ωB97M-V//r²SCAN+rVV10 with a CCSD(T) cluster correction gives the ligand transfer F* + BBr3 → Br* + BFBr2, which hands Br to a top Si atom (originally bonded to 3 O and 1 F) on α-cristobalite SiO2(101) with 4.9 F per nm² (1.63 nm² cell) (remark: r2SCAN+rVV10 missed its lab check on barriers) a forward activation barrier starting from the adsorbed reactant of 1.59 eV, a ΔETS (relative to the separated reactants) of 1.21 eV, a transition-state energy relative to the adsorbed products of 1.59 eV and an overall barrier including desorption (largest rise from any state to a later one) of 1.59 eV.